cubic indium(II) telluride (InTe) (space group Pm-3m, no. 221) by r2SCAN+rVV10 → σ_abs/V for a small spherical nanoparticle in water at λ = 400–700 nm 13 μm²/μm³, σ_abs/V for a small spherical nanoparticle in water at λ = 700–1350 nm 7.8 μm²/μm³
monoclinic Cs₃Sc₂As₃ (space group P2₁/m, no. 11) by r2SCAN+rVV10 → mean atomic volume 36 Å^3/atom
Ti2ZnN (space group R-3m) by r2SCAN → mean atomic volume 13 Å^3/atom
monoclinic Cs₃La₂AcS₆ (space group C2/m, no. 12) by r2SCAN+rVV10 → Cs 5p PDOS per atom integrated over occupied states 6.0, centroid of the occupied Cs 5p PDOS (E_VBM = 0) -7.48 eV, La 5d PDOS per atom integrated over occupied states 1.7, La 4f PDOS per atom integrated over occupied states 0.2, centroid of the occupied La 4f PDOS (E_VBM = 0) -0.44 eV, Ac 6d PDOS per atom integrated over occupied states 1.8
tetragonal Sr₂Pt₄As₃ (space group I-4m2, no. 119) by r2SCAN → compression modulus 111 GPa
Li2CoGeS4 (space group Pc) by r2SCAN → Curie–Weiss temperature -7.8 K
trigonal AgCdGaF₆ (space group P-31c, no. 163) by r2SCAN → conduction-band density-of-states effective mass 0.49 m_e, electron effective density of states (Nc) at 300 K 8.7e+18 cm⁻³, energy distance from the lowest conduction band to the next 1.49 eV, effective hole mass 6.3 m_e, m_dh* 21 m_e, valence-band effective DOS at 300 K 2.4e+21 cm⁻³
trigonal YAl₂Ge₂ (space group P-3m1, no. 164) by r2SCAN → lightness in the CIE L*a*b* color space 72, a* value -1, CIELAB b* -2, chroma C* 2
monoclinic Ca₂YPaN₄ (space group P2/m, no. 10) by r2SCAN → minimum protactinium–nitrogen bond distance d_min 2.27 Å, minimum yttrium–nitrogen bond distance d_min 2.41 Å, minimum calcium–nitrogen bond distance d_min 2.51 Å
monoclinic Y₆GeC₂S₃ (space group C2/m, no. 12) by r2SCAN → plasma energy 1.78 eV, Fermi-surface rms average of v_F 4.85 ×10⁵ m/s, interconnect figure of merit ρλ 79.8 ×10⁻¹⁶ Ω m², lowest plasma frequency ω_p 1.59 eV, ω_p,max 2.06 eV, ρ_0λ along the best axis 55.3 ×10⁻¹⁶ Ω m²
tetragonal YScInGa (space group P4mm, no. 99) by r2SCAN → lightness in the CIE L*a*b* color space 81, a* value 0.00, CIELAB b* -1, chroma C* 1
orthorhombic Mg₆GaSn₂ (space group Immm, no. 71) by r2SCAN → imaginary part of the dielectric constant due to interband transitions at 0.5 eV 20, imaginary part of the dielectric constant due to interband transitions at 0.75 eV 6.7, imaginary part of the dielectric constant due to interband transitions at 1 eV 2.7, imaginary part of the dielectric constant due to interband transitions at 1.25 eV 1.5, imaginary part of the dielectric constant due to interband transitions at 1.5 eV 1.2, imaginary part of the dielectric constant due to interband transitions at 2 eV 4.5
monoclinic PbMnH₂Cl₈ (space group C2/m, no. 12) by r2SCAN+U+rVV10 → largest on-site spin moment (sphere-integrated) 3.11 μB
tetragonal Pd₁₄InBi (space group P4/mmm, no. 123) by r2SCAN → mean atomic volume 16 Å^3/atom
orthorhombic La₄Ni₃Sn (space group Pmm2, no. 25) by r2SCAN → formation enthalpy -0.4 eV/atom
trigonal TlCaCrCl₆ (space group P-31c, no. 163) by r2SCAN+U+rVV10 → mean atomic volume 28 Å^3/atom